DFT results

Cd in 700 nm of Ga13In23N36, doped to 1e17 cm⁻³ was studied in VASP (PBE+U), where its power conversion efficiency (PCE) equals 8.81 %.